TiNb2Ru3 (#123) by MS-PBEl => average volume per atom 15.3 A^3/atom
Al7As2Sb5 (R3m), -1% uniaxial strain along [11-20] by HSE06 => theoretical band gap E_g 1.09 eV
Zr3P4 (#220) by r2SCAN (remark: without LO-TO splitting) => highest-frequency Γ mode without LO–TO splitting 328 cm⁻¹
V2CP MAX phase by r2SCAN => room-temperature resistivity 19.3 uOhm cm
CaHgC4N4S4 (I-4) by r²SCAN+SOC => electron effective mass 1.76 mₑ
FeIr3 (#123), +3.6% (110) biaxial strain by HSE06 => magnetization M 0.00 Bohr magnetons per atom
LaIrSiC (#129) by HSE06 (remark: without LO-TO splitting) => highest-frequency Γ mode without LO–TO splitting 849 cm⁻¹
BaAgGe3 (#107) by MACE-MPA-0 (machine-learned potential) (remark: without LO-TO splitting) => highest-frequency Γ mode without LO–TO splitting 166 cm⁻¹